Computed values

When GaAs containing 2×10¹³ Ge atoms/cm³ and strained by +0.52% is calculated with effective-mass theory with HSE06 parameters and dopant level, in ionisation statistics, the carrier freeze-out temperature is 37.1 K.